Calculations on PbSi5Ge6 (C2) with HSE06@PBE yield a theoretical Eg of 0.9 eV.